r2SCAN+rVV10 run on C8H11N4NaO8 (No. 2) finished: elastic constant (C24) = -1.8 GPa, elastic constant (C25) = 0.5 GPa, elastic constant (C26) = -0.8 GPa, elastic constant (C34) = -10.8 GPa, elastic constant (C35) = 3.3 GPa, elastic constant (C36) = -0.5 GPa
r2SCAN run on Sr-Ir-Ga-Al compound SrIrGaAl3 (No. 51) finished: elastic constant (C44) = 64.8 GPa, elastic constant (C55) = 33.9 GPa, elastic constant (C66) = 73.2 GPa
r2SCAN+U run on CsMnGa2(PO4)3·2H2O (No. 15) finished: elastic constant (C46) = -0.2 GPa
r2SCAN run on Nb3TiC2P2 (No. 156) finished: elastic constant (C11) = 381 GPa, elastic constant (C12) = 116 GPa, elastic constant (C13) = 156 GPa, elastic constant (C33) = 409 GPa, elastic constant (C44) = 198 GPa, elastic constant (C14) = 5.2 GPa